Within DD-PBE0 on HSE06 geometries, a Tc atom occupying an Al lattice site (Tc_Al) in alpha-Al2O3 (charge +2, spin 1, about C1 symmetry, nucleus: Tc with 6 O at 1.85 to 1.99 Å, part of the defect and with the most spin) (remark: not checked against measurements; the sign means little, as η is near 1) is found to have a CQ(⁹⁹Tc) of 42.7 MHz. Within r²SCAN on HSE06 geometries, Tc on Si's site in alpha-quartz SiO2 (P3221) (charge -1, spin 2, about C2 symmetry, nucleus: Tc with 4 O at 1.93 to 1.97 Å, part of the defect and with the most spin) (remark: not checked against measurements) is found to have a CQ(⁹⁹Tc) of -56.0 MHz.